First-principles data

## tetragonal Ni2Be in I4/mmm, tetragonal
GGA-PBEsol results
net magnetic moment: 0.00 μB/atom